Calculated properties

the reaction Al(CH3)F* → AlF* + CH3* on Al-terminated NiAl(100) / harmonic transition-state theory on optB88-vdW//rev-vdW-DF2 (remark: the same calculation in rev-vdW-DF2 missed its lab check on barriers) / lg(k$_{fwd}$/s⁻¹) at 200 °C: 6.7 / lg(k$_{fwd}$/s⁻¹) at 300 °C: 7.7 / lg(k$_{fwd}$/s⁻¹) at 400 °C: 8.4 / log10(k$_{rev}$/s⁻¹) at 300 °C, per site at unit coverages: 4.6
the reaction MoHCp(CO)3* → MoH(CO)3* + (Cp)* on Mo(110) precovered with 9.1 CO per nm², 1.75 nm² cell / harmonic transition-state theory on optB88-vdW//rev-vdW-DF2 (remark: the same calculation in rev-vdW-DF2 missed its lab check on clean surfaces' barriers; only an estimate, as no saddle converged; may be too fast, as any rise to the separated fragments isn't counted) / lg(k$_{fwd}$/s⁻¹) at 200 °C: -37.5 / lg(k$_{fwd}$/s⁻¹) at 300 °C: -28.1 / lg(k$_{fwd}$/s⁻¹) at 400 °C: -21.5 / common logarithm of the reaction probability per surface collision from the gas phase at 300 °C, layer blocking not included: -14.5
*Mo(C$_{6}$H$_{6}$)$_{2}$ → *Mo(C$_{6}$H$_{6}$) + *C$_{6}$H$_{6}$ on the Si-terminated (110) facet of Mo$_{5}$Si$_{3}$ / harmonic transition-state theory on rev-vdW-DF2 (remark: this method missed its lab check on barriers; the path may rise further; only an estimate, as no saddle converged) / lg(k$_{fwd}$/s⁻¹) at 200 °C: -9.4 / lg(k$_{fwd}$/s⁻¹) at 300 °C: -5.4 / lg(k$_{fwd}$/s⁻¹) at 400 °C: -2.6 / log10(k$_{rev}$/s⁻¹) at 300 °C, per site at unit coverages: -24.3 / log10 of the probability of reaction per surface impingement from the gas at 300 °C: -13.0
reaction Zr(MeCp)(CH3)* → Zr(CH3)* + (MeCp)* on Al-terminated D023-ZrAl3(110) / harmonic transition-state theory on RPBE//rev-vdW-DF2 / lg(k$_{fwd}$/s⁻¹) at 200 °C: -9.1 / lg(k$_{fwd}$/s⁻¹) at 300 °C: -4.9 / lg(k$_{fwd}$/s⁻¹) at 400 °C: -2.0 / log10(k$_{rev}$/s⁻¹) at 300 °C, per site at unit coverages: 2.7
surface reaction Ir(CH$_{2}$CHCH$_{2}$)$_{3}$(ads) + O(ads) → Ir(CH$_{2}$CHCH$_{2}$)$_{2}$(CH$_{2}$CHCH)(ads) + OH(ads) on Ir(100) / harmonic transition-state theory on optB88-vdW//rev-vdW-DF2 (remark: the same calculation in rev-vdW-DF2 missed its lab check on barriers; a lower path, on which other bonds change too, may exist) / log10(k$_{f}$/s⁻¹) at 200 °C, per site at unit coverages: 9.9 / log10(k$_{f}$/s⁻¹) at 300 °C, per site at unit coverages: 10.4 / log10(k$_{f}$/s⁻¹) at 400 °C, per site at unit coverages: 10.8 / log10(k$_{rev}$/s⁻¹) at 300 °C, per site at unit coverages: -20.9
surface reaction CHC(O)O(ads) + O(ads) → CC(O)O(ads) + OH(ads) on Rh(100) / harmonic transition-state theory on r2SCAN+rVV10//rev-vdW-DF2 (remark: the same calculation in rev-vdW-DF2 missed its lab check on barriers) / log10(k$_{f}$/s⁻¹) at 200 °C, per site at unit coverages: 3.8 / log10(k$_{f}$/s⁻¹) at 300 °C, per site at unit coverages: 5.4 / log10(k$_{f}$/s⁻¹) at 400 °C, per site at unit coverages: 6.4 / log10(k$_{rev}$/s⁻¹) at 300 °C, per site at unit coverages: 5.6
CH$_{3}$C(CH)NCHCH* → CH$_{3}$CCH* + CHCHN* on the Ni/Si-terminated NiSi(010) surface (b < a < c) / harmonic transition-state theory on rev-vdW-DF2 (remark: this method missed its lab check on barriers) / lg(k$_{fwd}$/s⁻¹) at 200 °C: 0.9 / lg(k$_{fwd}$/s⁻¹) at 300 °C: 2.9 / lg(k$_{fwd}$/s⁻¹) at 400 °C: 4.4 / log10(k$_{rev}$/s⁻¹) at 300 °C, per site at unit coverages: 1.2
reaction SiCH3* → CH3* + Si* on Ni-terminated δ-Ni2Si(100) (axes b < a < c) precovered with 13.4 Si per nm², surface cell area 1.05 nm² / harmonic transition-state theory on RPBE//rev-vdW-DF2 (remark: the surface itself rearranges) / lg(k$_{fwd}$/s⁻¹) at 200 °C: -2.8 / lg(k$_{fwd}$/s⁻¹) at 300 °C: -0.1 / lg(k$_{fwd}$/s⁻¹) at 400 °C: 1.8 / log10(k$_{rev}$/s⁻¹) at 300 °C, per site at unit coverages: -4.4
the reaction RuH(PF3)2* → Ru(PF3)2* + H* on Al/Ru-terminated RuAl(110) / harmonic transition-state theory on r2SCAN+rVV10//rev-vdW-DF2 (remark: the same calculation in rev-vdW-DF2 missed its lab check on barriers; the saddle has no imaginary mode on a rigid slab; the slab's lower magnetic state isn't used) / lg(k$_{fwd}$/s⁻¹) at 200 °C: 12.6 / lg(k$_{fwd}$/s⁻¹) at 300 °C: 12.6 / lg(k$_{fwd}$/s⁻¹) at 400 °C: 12.6
reaction MoHCp2* → MoCp2* + H* on Si-terminated hexagonal MoSi2(10-11) / harmonic transition-state theory on r2SCAN+rVV10//rev-vdW-DF2 (remark: the same calculation in rev-vdW-DF2 missed its lab check on barriers; the surface itself rearranges) / lg(k$_{fwd}$/s⁻¹) at 200 °C: 10.1 / lg(k$_{fwd}$/s⁻¹) at 300 °C: 10.6 / lg(k$_{fwd}$/s⁻¹) at 400 °C: 11.1 / log10(k$_{rev}$/s⁻¹) at 300 °C, per site at unit coverages: 3.6
*Al(CH$_{3}$)$_{3}$ → *Al(CH$_{3}$)$_{2}$ + *CH$_{3}$ on Ru(10$\bar{1}$5) (CH$_{3}$ precoverage 7.4 nm⁻²), surface cell area 1.35 nm² / harmonic transition-state theory on RPBE//rev-vdW-DF2 (remark: a bond is so stretched that an adsorbate may be little more than its pieces; the layer rearranges into a higher form than its reference, and a lower one may exist; an adsorbed state may be short-lived; may be too fast, as any rise to the separated fragments isn't counted; the reactant is unbound in this method, so this means little) / lg(k$_{fwd}$/s⁻¹) at 200 °C: 11.7 / lg(k$_{fwd}$/s⁻¹) at 300 °C: 11.9 / lg(k$_{fwd}$/s⁻¹) at 400 °C: 12.0
decomposition of Si$_{3}$H$_{8}$* to SiH$_{3}$SiHSiH$_{3}$* + H* over Co/Si-terminated CoSi(100) in the presence of preadsorbed atomic chlorine (8.5 atoms/nm²), surface cell area 1.17 nm² / harmonic transition-state theory on RPBE//rev-vdW-DF2 (remark: the surface itself rearranges; it may split as it lands; the layer rearranges into a higher form than its reference, and a lower one may exist; the barrier may be too low, as DFT didn't follow the whole path; the reactant is unbound in this method, so this means little) / lg(k$_{fwd}$/s⁻¹) at 200 °C: -17.4 / lg(k$_{fwd}$/s⁻¹) at 300 °C: -12.6 / lg(k$_{fwd}$/s⁻¹) at 400 °C: -9.2
decomposition of CoH(PF$_{3}$)$_{4}$* to Co(PF$_{3}$)$_{4}$* + H* over silicon-terminated CoSi$_{2}$(111) with preadsorbed iodine (4.7 atoms/nm²), surface cell area 1.49 nm² / harmonic transition-state theory on optB88-vdW//rev-vdW-DF2 (remark: the same calculation in rev-vdW-DF2 missed its lab check on clean surfaces' barriers; may be too fast, as any rise to the separated fragments isn't counted) / lg(k$_{fwd}$/s⁻¹) at 200 °C: 6.2 / lg(k$_{fwd}$/s⁻¹) at 300 °C: 7.3 / lg(k$_{fwd}$/s⁻¹) at 400 °C: 8.1 / common logarithm of the reaction probability per surface collision from the gas phase at 300 °C, layer blocking not included: -4.8
reaction NH$_{3}$* + Cl* → NH$_{2}$* + HCl* on Al/Cu-terminated θ-CuAl$_{2}$(101) / harmonic transition-state theory on RPBE//rev-vdW-DF2 / log10(k$_{f}$/s⁻¹) at 200 °C, per site at unit coverages: -0.2 / log10(k$_{f}$/s⁻¹) at 300 °C, per site at unit coverages: 2.1 / log10(k$_{f}$/s⁻¹) at 400 °C, per site at unit coverages: 3.8 / log10(k$_{rev}$/s⁻¹) at 300 °C, per site at unit coverages: 10.8
dissociation of adsorbed Hf(NH$_{3}$)F$_{2}$ into adsorbed Hf(NH$_{3}$)F and F on the Hf/N-terminated HfN(100) surface / harmonic transition-state theory on RPBE//rev-vdW-DF2 / lg(k$_{fwd}$/s⁻¹) at 200 °C: -2.8 / lg(k$_{fwd}$/s⁻¹) at 300 °C: -0.4 / lg(k$_{fwd}$/s⁻¹) at 400 °C: 1.4 / log10(k$_{rev}$/s⁻¹) at 300 °C, per site at unit coverages: 6.8
decomposition of SiH$_{3}$Cl* to SiH$_{2}$Cl* + H* over silicon-terminated TaSi$_{2}$(10$\bar{1}$2) with preadsorbed bromine (7.9 atoms/nm²), surface cell area 1.53 nm² / harmonic transition-state theory on RPBE//rev-vdW-DF2 (remark: the surface itself rearranges; an adsorbed state may be short-lived; the layer has a lower arrangement that the search missed; may include a further rebuilding of the surface; the reactant is unbound in this method, so this means little) / lg(k$_{fwd}$/s⁻¹) at 200 °C: -8.9 / lg(k$_{fwd}$/s⁻¹) at 300 °C: -5.6 / lg(k$_{fwd}$/s⁻¹) at 400 °C: -3.2